First-principles data

DFT-r2SCAN gives S1 Sb1 Sc2 (#62) a bulk modulus of 83 GPa.

DFT-r2SCAN gives Ni1 Ti2 V1 (#123) a bulk modulus of 141 GPa.